First-principles data

Cd5Hg2Te7 [Cm], neutral Hg vacancy (site 1 of 2), 42-atom cell, from the pure elements | r²SCAN+D3(BJ)-ATM (remark: doubtful: it includes the strain energy of another functional's geometry) | formation energy E_f 2.0 eV
orthorhombic In2GaAl4P7 [Imm2, #44], neutral Al-on-In antisite, 28-atom supercell, elemental reference states | DFT-PBEsol | formation energy E_f -0.8 eV